Computed values

crystal  space group  system  functional  remark  log₁₀ c_eq (dissolved I atoms per host atom, T = 100 °C)  log₁₀ c_eq (dissolved I atoms per host atom, T = 400 °C)  log₁₀ c_eq (dissolved I atoms per host atom, T = 800 °C)
tantalum carbide (TaC)  Fm-3m  interstitial iodine atom (I_i), kick-out configuration with I on the C site, in equilibrium with 1 bar I2, provided no compound precipitates  PBEsol on rescaled r2SCAN geometries  not checked against measurements; the small cell strains the interstitial, raising its energy  -191.3  -108.1  -69.5